Task: estimate the r²SCAN result for the (100) surface of AuCu5 (space group Cmmm) (5.5 Å film).
Answer: average distance from each atom to its closest neighbor 2.514 Å, z$_{max}$ − z$_{min}$ of the slab's atomic positions 3.837 Å and shortest interatomic distance 2.463 Å